formula; symmetry; case; theory; remark; result
4H-SiC; -; Cᵢ-Hᵢ complex, 4H polytype, charge 0, spin 1/2, about Cs symmetry, nucleus: Si with 4 C at 1.81 to 1.89 Å, 2.59 Å from the atom with the most spin, mean of 2 alike; r2SCAN on HSE06 geometries; -; net spin on the atom (in its Voronoi cell) 0.032 electrons
diamond cubic Si; -; Yᵢ, charge +2, spin 1/2, about C3v symmetry, nucleus: Si with 4 Si at 2.31 to 2.54 Å and 1 Y at 2.55 Å, 2.55 Å from the atom with the most spin; r2SCAN on HSE06 geometries; -; net spin on the atom (in its Voronoi cell) 0.026 electrons
monoclinic HfO2; P21/c; F on O's site next to N on O's site, charge +1, spin 1/2, on the O site with 3 Hf at a mean 2.08 Å and the O site with 3 Hf at a mean 2.08 Å, about C1 symmetry, nucleus: Hf with 6 O at 2.03 to 2.24 Å and 1 N at 2.18 Å, 2.18 Å from the atom with the most spin; HSE06; this charge is never the stable one; "net spin on the atom (in its Voronoi cell) -0.007 electrons; net s spin on the atom (in its PAW sphere) -0.001 electrons; net p spin on the atom (in its PAW sphere) -0.001 electrons; net d spin on the atom (in its PAW sphere) -0.010 electrons"